Simulation summary

With a dielectric-dependent hybrid + spin-orbit coupling, we obtain for SrSn0.25Ti0.75O3/CaHfO3 on SrTiO3(001) (remark: this method failed a lab check: barrier for electrons) an electron barrier from the first layer into the second of 2.54 eV. Calculations on the junction between ZnCdSe (Zn content 56.25%) and ZnMgSe (Zn content 43.75%), (001) orientation, at the in-plane lattice constant of Zn0.625Cd0.375Se with HSE06 + spin-orbit coupling yield an electron barrier from the first layer into the second of 0.626 eV, a hole barrier from the first layer into the second of 0.484 eV, a calculated first layer's gap of 1.80 eV and a calculated second layer's gap of 2.91 eV. Calculations on In0.0625Al0.1875Ga0.75As0.1875Sb0.8125/Al0.1875Ga0.8125Sb on Al0.5625Ga0.4375Sb(001) with HSE06 + spin-orbit coupling yield an electron barrier from the first layer into the second of 0.240 eV, a hole barrier from the first layer into the second of -0.0497 eV, a calculated first layer's gap of 0.554 eV and a calculated second layer's gap of 0.745 eV. With HSE06 + spin-orbit coupling, we obtain for Si0.5625Ge0.4375/Si0.53125Ge0.46875 on Si0.25Ge0.75(001) an electron barrier from the first layer into the second of 0.0261 eV, a hole barrier from the first layer into the second of -0.0173 eV, a calculated first layer's gap of 0.798 eV and a calculated second layer's gap of 0.807 eV. With HSE06 + spin-orbit coupling, we obtain for the junction between Al0.9375Ga0.0625As0.375Sb0.625 and InGaSb (In content 50%), (001) orientation, at the in-plane lattice constant of GaSb an electron barrier from the first layer into the second of -0.293 eV, a hole barrier from the first layer into the second of -0.684 eV, a calculated first layer's gap of 1.30 eV and a calculated second layer's gap of 0.328 eV. Calculations on AlP/Al0.3125Ga0.6875As on GaAs(001) with HSE06 + spin-orbit coupling yield an electron barrier from the first layer into the second of 0.585 eV, a hole barrier from the first layer into the second of -0.753 eV, a calculated first layer's gap of 1.89 eV and a calculated second layer's gap of 1.72 eV. With a dielectric-dependent hybrid + spin-orbit coupling, we obtain for the junction between SrTiO3 and PbSn0.5Ti0.5O3, (001) orientation, at the in-plane lattice constant of SrTiO3 (remark: this method failed a lab check: barrier for electrons) an electron barrier from the first layer into the second of 0.315 eV. Calculations on the junction between In0.125Al0.875As0.25Sb0.75 and In0.375Al0.5Ga0.125As0.5Sb0.5, (001) orientation, at the in-plane lattice constant of AlSb with HSE06 + spin-orbit coupling yield an electron barrier from the first layer into the second of -0.374 eV, a hole barrier from the first layer into the second of -0.0121 eV, a calculated first layer's gap of 1.34 eV and a calculated second layer's gap of 0.949 eV. With HSE06 + spin-orbit coupling, we obtain for the junction between InAsSb (Sb content 25%) and AlGaSb (Al content 6.25%), (001) orientation, at the in-plane lattice constant of InAs an electron barrier from the first layer into the second of 0.875 eV, a hole barrier from the first layer into the second of -0.286 eV, a calculated first layer's gap of 0.0625 eV and a calculated second layer's gap of 0.652 eV. Calculations on GaAs/GaP on GaAs0.75P0.25(110) with HSE06 + spin-orbit coupling yield an electron barrier from the first layer into the second of 0.115 eV, a hole barrier from the first layer into the second of 0.451 eV, a calculated first layer's gap of 1.38 eV and a calculated second layer's gap of 1.94 eV. Calculations on the junction between InGaAs (In content 31.25%) and AlP, (001) orientation, at the in-plane lattice constant of GaAs with HSE06 + spin-orbit coupling yield an electron barrier from the first layer into the second of -0.0169 eV, a hole barrier from the first layer into the second of 1.02 eV, a calculated first layer's gap of 0.878 eV and a calculated second layer's gap of 1.89 eV. With HSE06 + spin-orbit coupling, we obtain for Si/Si0.1875Ge0.8125 on Si0.6875Ge0.3125(001) an electron barrier from the first layer into the second of 0.495 eV, a hole barrier from the first layer into the second of -0.690 eV, a calculated first layer's gap of 0.918 eV and a calculated second layer's gap of 0.723 eV. With HSE06 + spin-orbit coupling, we obtain for the junction between AlAsSb (Sb content 18.75%) and AlAs, (110) orientation, at the in-plane lattice constant of AlAs0.8125Sb0.1875 an electron barrier from the first layer into the second of 0.0237 eV, a hole barrier from the first layer into the second of 0.247 eV, a calculated first layer's gap of 1.65 eV and a calculated second layer's gap of 1.92 eV. With HSE06 + spin-orbit coupling, we obtain for the junction between SiGe (Ge content 71.875%) and SiGe (Ge content 9.375%), (001) orientation, at the in-plane lattice constant of Si0.25Ge0.75 an electron barrier from the first layer into the second of -0.594 eV, a hole barrier from the first layer into the second of 0.325 eV, a calculated first layer's gap of 0.917 eV and a calculated second layer's gap of 0.648 eV. Calculations on the junction between SiGe (Ge content 43.75%) and SiGe (Ge content 84.375%), (001) orientation, at the in-plane lattice constant of Si0.5Ge0.5 with HSE06 + spin-orbit coupling yield an electron barrier from the first layer into the second of 0.242 eV, a hole barrier from the first layer into the second of -0.402 eV, a calculated first layer's gap of 0.955 eV and a calculated second layer's gap of 0.794 eV. With HSE06 + spin-orbit coupling, we obtain for the junction between Si and SiGe (Ge content 31.25%), (110) orientation, at the in-plane lattice constant of Si0.8125Ge0.1875 an electron barrier from the first layer into the second of 0.137 eV, a hole barrier from the first layer into the second of -0.248 eV, a calculated first layer's gap of 1.07 eV and a calculated second layer's gap of 0.961 eV. Calculations on Zn0.4375Cd0.5625Se/Zn0.0625Cd0.25Mg0.6875Se on InP(001) with HSE06 + spin-orbit coupling yield an electron barrier from the first layer into the second of 0.574 eV, a hole barrier from the first layer into the second of 0.525 eV, a calculated first layer's gap of 1.68 eV and a calculated second layer's gap of 2.78 eV. With HSE06 + spin-orbit coupling, we obtain for In0.5625Ga0.4375As0.8125Sb0.1875/In0.5Al0.5As0.9375Sb0.0625 on InAs0.1875P0.8125(110) an electron barrier from the first layer into the second of 0.421 eV, a hole barrier from the first layer into the second of 0.405 eV, a calculated first layer's gap of 0.383 eV and a calculated second layer's gap of 1.21 eV. Calculations on the junction between GaN and In0.1875Al0.625Ga0.1875N, (10−10) orientation, at the in-plane lattice constant of GaN with HSE06 + spin-orbit coupling yield an electron barrier from the first layer into the second of 0.137 eV, a calculated first layer's gap of 3.22 eV and a calculated second layer's gap of 3.64 eV. Calculations on the junction between GaAsSb (Sb content 68.75%) and Al0.875Ga0.125As0.4375Sb0.5625, (001) orientation, at the in-plane lattice constant of InP with HSE06 + spin-orbit coupling yield an electron barrier from the first layer into the second of 0.318 eV, a hole barrier from the first layer into the second of 0.511 eV, a calculated first layer's gap of 0.652 eV and a calculated second layer's gap of 1.48 eV. Calculations on Al0.625Ga0.375N/GaN on GaN(0001) with HSE06 + spin-orbit coupling yield an electron barrier from the first layer into the second of -0.726 eV, a calculated first layer's gap of 4.31 eV and a calculated second layer's gap of 3.22 eV. Calculations on the junction between InGaSb (In content 50%) and AlGaSb (Al content 93.75%), (001) orientation, at the in-plane lattice constant of In0.25Al0.75Sb with HSE06 + spin-orbit coupling yield an electron barrier from the first layer into the second of 0.622 eV, a hole barrier from the first layer into the second of 0.427 eV, a calculated first layer's gap of 0.271 eV and a calculated second layer's gap of 1.32 eV. With HSE06 + spin-orbit coupling, we obtain for the junction between ZnCdTe (Zn content 12.5%) and Hg0.125Cd0.4375Mg0.4375Se0.25Te0.75, (001) orientation, at the in-plane lattice constant of Zn0.25Cd0.75Te an electron barrier from the first layer into the second of -0.0845 eV, a hole barrier from the first layer into the second of 0.335 eV, a calculated first layer's gap of 1.30 eV and a calculated second layer's gap of 1.55 eV. Calculations on AlAs/In0.25Ga0.75As0.5P0.5 on GaAs(001) with HSE06 + spin-orbit coupling yield an electron barrier from the first layer into the second of -0.0587 eV, a hole barrier from the first layer into the second of -0.356 eV, a calculated first layer's gap of 1.97 eV and a calculated second layer's gap of 1.56 eV.